Calculated properties

According to r2SCAN+U+rVV10, Ba2CuF6 (Cmce) has an enthalpy of formation of -3.5 eV per atom.

At the r2SCAN meta-GGA level, Ac4IrCTeI (P3m1) shows a total magnetic moment per atom of 0.0 μB/atom.

According to r2SCAN meta-GGA, the (0001) surface of CaGdCoNi3 (R3m) has an E_surf of 1.4 J/m².

At the r2SCAN+rVV10 level, CsCuTeS3 (P213) shows a compression modulus of 16 GPa.

At the r2SCAN+U level, the (2 0 -1) surface of Pt2TiO6 (C2/m) shows an E_surf of 1.1 J/m².

According to r2SCAN meta-GGA, PbThMo10Re2Se4S12 (P-1) has a total magnetic moment per atom of 0.0 μB/atom.

At the r2SCAN meta-GGA level, BeAl31As32 (P-43m) shows a shear modulus of 39 GPa and an elastic modulus (E) of 100 GPa.

At the phonons alone in r2SCAN, at 300 K level, NiZnAl4 (P4/mmm) (spin-orbit: if heavy) shows a resistivity due to phonon scattering at 300 K, calculated with the r2SCAN functional and any correction for spin-orbit interaction of 7.61 uOhm cm and an electron MFP at 300 K (r²SCAN, incl. SOC correction if any) of 12.0 nm.